{"compound": "clean (001)-oriented C54 TiSi2 surface", "system": "Sn atom (bonded to 2 N, and to 2 Si of the surface) of intact adsorbed Sn(NMe2)4, θ = 0.64 nm⁻²", "method": "RPBE ΔSCF on r2SCAN+rVV10 geometries", "remark": "its lab check passed, but had no case like this; the thin slab distorts; the surface is metastable, as it has a lower form; partly dissociated, with a bond stretched by over 18%; its calibration, in a metal, may not carry over; at best metastable, as a reacted form is lower", "core-level Sn 3d5/2 binding energy (from the Fermi level, calibrated to one measured line) [eV]": 485.69}
{"compound": "N on O's site with added H near the interface of amorphous Al2O3 on amorphous InGaZn4O7", "system": "0.3 Å into the amorphous Al2O3 from interface 1", "method": "HSE06", "remark": "one site in one model", "net spin moment (charge state +3) [μB]": 1, "largest Hirshfeld spin of one atom, on N (charge state +3) [μB]": 0.64}
{"compound": "gaseous IrCp(CO)(NMe3)", "system": "name: carbonyl(cyclopentadienyl)(trimethylamine)iridium", "method": "G0W0@ωB97X-D3(BJ)//ωB97X-D3(BJ)", "remark": "not checked against measurements", "binding energy of occupied level 19 (counted from the highest, with levels of like energy grouped) [eV]": 17.4, "binding energy of occupied level 20 (counted from the highest, with levels of like energy grouped) [eV]": 17.7, "binding energy of occupied level 21 (counted from the highest, with levels of like energy grouped) [eV]": 17.8, "binding energy of occupied level 22 (counted from the highest, with levels of like energy grouped) [eV]": 20.6, "binding energy of occupied level 23 (counted from the highest, with levels of like energy grouped) [eV]": 22.4, "binding energy of occupied level 24 (counted from the highest, with levels of like energy grouped) [eV]": 23.5}
{"compound": "CH3OH(ads) → CH2OH(ads) + H(ads) on HfSi(210) (Si termination, b < c < a setting)", "method": "harmonic transition-state theory on optB88-vdW//rev-vdW-DF2", "remark": "the same calculation in rev-vdW-DF2 missed its lab check on barriers", "log10 of the forward rate constant in s⁻¹ (200 °C)": -1.5, "log10 of the forward rate constant in s⁻¹ (300 °C)": 0.8, "log10 of the forward rate constant in s⁻¹ (400 °C)": 2.5, "log10 of the backward rate constant in s⁻¹ (300 °C, per site at unit coverages)": 7.4, "log10 of the reaction probability per collision from the gas (300 °C)": -5.3}
{"compound": "HfAl3", "space_group": "I4/mmm", "system": "free-standing [100] NW (diameter 1.49 nm), D0₂₂ structure, 40 atoms per repeat, Al30Hf10", "method": "r²SCAN", "remark": "partly reconstructed from the ideal cut; magnetic here, unlike the bulk, perhaps spuriously; functionals differ widely on its moments", "density of states at the Fermi level [states/(eV atom)]": 0.530}
{"compound": "TiC (210) surface", "space_group": "Fm-3m", "system": "outermost C atom of a relaxed 1×1 slab, Ti–C-terminated on both sides, thickness 15.5 Å, interlayer spacing 0.97 Å at the cleavage plane", "method": "r²SCAN", "remark": "may depend on the slab's thickness", "outward displacement from the bulk site [Å]": -0.04, "lateral displacement from the bulk site [Å]": 0.14, "Bader charge [e]": -1.63, "shortest C-Ti distance [Å]": 2.013}
{"compound": "tetragonal SrTiO3(001) exposing a bare SrO surface plane", "system": "etch step CHF3(g) → CHF2 (on 1 O and 2 Sr) + F (on 4 Sr and 1 Ti), with the surface's Ti-O, Sr-O and Sr-O parted (CHF3 breaking its C-F bond), 1.21 nm² supercell", "method": "r2SCAN+rVV10", "zero-point correction to the reaction energy (from the separated reactants to the product) [eV]": -0.02}
{"compound": "amorphous In-Ga-Zn oxide (In:Ga:Zn = 1:4:1)", "system": "O atom (bonded to 3 Ga; 2.34 Å from the defect) at an O vacancy (charge 0; the missing O was bonded to 3 Ga; nearest metals Ga at 1.5 Å, Ga at 1.7 Å, Ga at 2.5 Å, Ga at 3.3 Å and Ga at 3.5 Å)", "method": "r²SCAN", "remark": "not checked against measurements; a learned potential made the glass; with the core hole its sign may differ", "initial-state O 1s binding-energy shift (relative to its element's mean in the defect-free film) [eV]": 0.24, "initial-state O 1s binding-energy shift (relative to the same atom without the defect) [eV]": 0.15}
{"compound": "the first transition state in the aqueous cleavage of the Al-N bond of Al(OH)F(H2O)-NHAl(OH)2(H2O) (a cluster model of AlN) by F⁻", "system": "3 further explicit waters, etchant at 1 mol/L, a path on which the metal first binds the new group; at this point: Al-F forms and H transfer", "method": "B3LYP-D4/C-PCM", "Al-N distance (bond to the leaving group) [Å]": 1.924, "magnitude of the imaginary frequency [cm-1]": 111, "Al-F distance (forming bond) [Å]": 2.656, "angle between the forming bond and the bond to the leaving group [degrees]": 78}
{"compound": "(001)-oriented SnF4 surface", "system": "ligand transfer F* + TiCl4 → Cl* + TiFCl3, which hands Cl to a top Sn atom (originally bonded to 6 F; already with 2 Cl in place of as many F), 1.65 nm² supercell", "method": "ωB97M-V//r2SCAN+rVV10", "remark": "not checked against measurements; a state may be metastable", "reaction energy (from the separated reactants to the separated products, in the surface's lowest form found) [eV]": -0.03}
{"compound": "CdI2-type HfS2", "system": "Pd_i", "method": "r2SCAN+rVV10", "remark": "this charge state isn't settled", "Bader charge of the Pd atom (defect charge +2) [e]": 0.57}
{"compound": "C-on-O substitutional defect near the amorphous Al2O3/amorphous In3GaZn2O8 heterointerface", "system": "depth in a-In3GaZn2O8 = 5.3 Å, relative to interface 1", "method": "TASK", "remark": "one site in one model; one charge is only metastable; the glass itself may hold the carrier; includes a wider rearrangement of the stack; the same calculation in HSE06 missed its lab check", "transition level above valence band of amorphous In3GaZn2O8 (+5/+4) [eV]": -0.16}
{"compound": "zinc blende ZnS", "system": "Gd_Zn", "method": "DD-RSH-CAM", "remark": "a charge may not be stable; this method missed its lab check; 4f levels left out", "transition level above valence band (+1/0) [eV]": 4.03, "transition level below conduction band (+1/0) [eV]": 0.07, "transition level above valence band (0/-1) [eV]": 4.05, "transition level below conduction band (0/-1) [eV]": 0.04}
{"compound": "gaseous P(vinyl)3", "system": "name: trivinylphosphine", "method": "binary-encounter-Bethe (BEB) theory on G0W0 levels//ωB97X-D3(BJ)", "remark": "not checked against measurements", "electron energy at the peak of the ionization cross section [eV]": 68}
{"compound": "TaTiN2", "space_group": "I41/amd", "system": "interstitial gold (Au_i) diffusion, chemically ordered alloy", "method": "PBEsol on r2SCAN geometries", "remark": "not checked against measurements", "migration barrier (along [100]) [eV]": 2.15, "migration barrier (in all three dimensions) [eV]": 2.26, "solution energy at the highest saddle (against bulk Au) [eV]": 12.81, "energy of the true interstitial above the lowest form, where it takes a host atom's site [eV]": 1.27, "migration barrier as a true interstitial, never resting on a host atom's site [eV]": 1.02}
{"compound": "Ga-Zn-O in the amorphous phase (Ga:Zn at. ratio 2:1)", "system": "O atom (bonded to 3 Ga; 3.46 Å from the defect) at an O vacancy holding two H (charge +2; as one H on metal and a hydroxyl; the missing O was bonded to 2 Ga and 2 Zn; nearest metals Ga at 1.7 Å, Ga at 2.3 Å, Zn at 2.4 Å, Zn at 2.5 Å and Ga at 3.5 Å)", "method": "r²SCAN", "remark": "such values missed their lab check; a learned potential made the glass", "quadrupole coupling C_Q of ¹⁷O [MHz]": 6.41, "field-gradient asymmetry η": 0.36}
{"compound": "amorphous LaAlO3", "system": "reaction La-O + H2 → La-H + H-O of one molecule with one La-O bond, at one 2.4 Å bond picked for a low transition state, with the attacked La bonded to 7 O, and the leaving O to 1 Al and 2 La at angles of 102° and 125° to the bond", "method": "PBE0-D3(BJ) on r2SCAN+rVV10 geometries", "remark": "a learned potential made the glass", "calculated gap of the cell at Γ (before the molecule comes) [eV]": 6.00, "calculated gap of the cell at Γ (with the molecule beside it, before it reacts) [eV]": 6.05, "calculated gap of the cell at Γ (at the transition state) [eV]": 5.95, "calculated gap of the cell at Γ (in the product) [eV]": 5.68}
{"compound": "SiH3CH3* on Si-terminated RhSi(011) (MnP prototype, b < a < c) at a preadsorbed Rh coverage of 20.2 nm⁻²", "system": "supercell area of 1.58 nm²", "method": "rev-vdW-DF2", "remark": "it may split as it lands", "shortest bond from adsorbate Si to surface Rh [Å]": 2.24, "shortest bond from adsorbate H to surface Rh [Å]": 1.71, "C-H bond length within the adsorbate [Å]": 1.10, "C-Si bond length within the adsorbate [Å]": 1.86, "longest Si-H bond length within the adsorbate [Å]": 1.74}
{"compound": "near-interface V_O–F defect in the Al2O3/GaN(0001) stack", "system": "a-Al2O3/GaN(000-1) N-face, interface 2, 1.1 Å into the a-Al2O3", "method": "HSE06", "remark": "one site in one model; a nearby site is lower; a lower state of another sort isn't counted; a lower structure may be missing; not checked against measurements", "binding energy (positive if bound) relative to a free F atom (Fermi level at the VBM of GaN) [eV]": 5.66}
{"compound": "dissociation of AlCl3* into AlCl2* and Cl* on the Al-terminated Al3Ti(110) surface precovered with 17.1 Al atoms/nm²", "system": "supercell area of 1.4 nm²", "method": "rev-vdW-DF2", "remark": "this method missed its lab check on clean surfaces' barriers; the surface itself rearranges", "activation barrier from the adsorbed reactant [eV]": 0.14}
{"compound": "MgZnO2 (Pmc21) with 12.5% of the Mg sites occupied by Ga (2.6×10²¹ cm⁻³)", "system": "chemically ordered alloy, periodic neutral impurities, r2SCAN lattice of the undoped host, spin-orbit coupling neglected", "method": "LAK on r2SCAN geometries", "remark": "the same calculation in HSE06 missed its lab check", "optical effective mass along a (undoped host with as many electrons in rigid bands) [m_e]": 0.587, "optical effective mass along b (undoped host with as many electrons in rigid bands) [m_e]": 0.606, "optical effective mass along c (undoped host with as many electrons in rigid bands) [m_e]": 0.596}
{"compound": "NH2- and NH-covered beta-phase Si3N4(10-10) (4.5 and 4.5 per nm², respectively)", "system": "In atom (bonded to 3 C, and to N of the surface) of intact adsorbed InMe3, θ = 0.76 nm⁻²", "method": "HSE06 ΔSCF on r2SCAN+rVV10 geometries", "remark": "not checked against measurements", "core-level In 3d5/2 binding-energy shift (relative to In bonded to 3 C in gaseous InMe3) [eV]": -2.49}
{"compound": "H interstitial in amorphous In2O3", "system": "charge state q = +1, hydroxyl with r(O–In) = 2.22, 2.30, 2.38 Å and r(H···O) = 1.86 Å to the next O", "method": "r²SCAN", "remark": "a learned potential made the glass; this method's wavenumbers just missed their lab check", "harmonic O-H stretch wavenumber [cm-1]": 3451, "O-H bond length [Å]": 0.980, "Bader charge of H [e]": 0.58}
{"compound": "pre-reaction complex of the gas-phase ligand exchange ReF6 + AlCl3 → ReClF5 + AlCl2F", "system": "spin multiplicity 2", "method": "ωB97X-D3(BJ)", "Al-F distance (bond that the reaction forms) [Å]": 1.95, "Al-F Mayer bond order (bond that the reaction forms)": 0.38}